First-principles data

InGaZnO4 in the R3m structure with 11.1% P occupancy of the Ga positions (dopant density 1.4×10²¹ cm⁻³), crystal with Ga and Zn in separate layers, periodic array of neutral dopants, at the undoped r2SCAN lattice, a competing form, site symmetry 1 by r2SCAN (remark: not checked against measurements) => energy relative to the preferred form with site symmetry m 0.19 eV, mean bond distance between the phosphorus atom and its first neighbours 2.122 Å, d_min(P–NN) 1.646 Å, maximum nearest-neighbor (NN) distance d_max of P 3.292 Å, distance of P from the ideal lattice position 0.26 Å
β-Ga2O3 (C2/m) with P on 4.17% of the Ga sites (1.6×10²¹ cm⁻³), periodic array of neutral dopants, site beside 4 O, at the undoped r2SCAN lattice, second-lowest competing form, site symmetry m by r2SCAN (remark: not checked against measurements) => energy relative to the preferred form with site symmetry m 0.26 eV, mean bond distance between the phosphorus atom and its first neighbours 1.982 Å, d_min(P–NN) 1.593 Å, maximum nearest-neighbor (NN) distance d_max of P 3.085 Å, distance of P from the ideal lattice position 1.10 Å